| Formula | Case | Theory | Remark | Result |
|---|---|---|---|---|
| atomic C adsorbed on Si-terminated MnP-type RhSi(011) (axes b < a < c) | - | rev-vdW-DF2 | - | minimum adsorbate–surface C–Si distance 1.84 angstrom; minimum adsorbate–surface C–Rh distance 2.17 angstrom |
| otherwise H-covered Ge(110) | reaction SiHCl3(g) → SiHCl2* + Cl* (dissociative adsorption) at two bonded surface atoms (bare Ge and bare Ge), 1.36 nm² cell | RPBE//r2SCAN+rVV10 | not checked against measurements | precursor-state adsorption energy before reaction (negative = bound) 0.24 eV; reaction energy relative to the separated reactants -0.38 eV |
| single Ru atom on free-standing monolayer 1H-MoSe2 with a V_MoSe6 vacancy complex (one Mo and its six Se neighbours missing) | - | RPBE on r2SCAN+rVV10 geometries | not checked against measurements; the empty opening is metastable; a trap on the path costs more to leave; leaving the opening costs more | ΔE‡ for passage through the sheet, relative to the landing site 0.81 eV |
| unsupported (111) nanosheet comprising 10 cationic layers of orthorhombic Pca21-ZrO2 | c as the polar axis, unpassivated | r2SCAN+rVV10 | this method missed its lab check | cation interlayer relaxation Δd_7,8 vs. bulk (counted from the P+ surface) 0.8 %; cation interlayer relaxation Δd_8,9 vs. bulk (counted from the P+ surface) 0.6 %; cation interlayer relaxation Δd_9,10 vs. bulk (counted from the P+ surface) 0.1 % |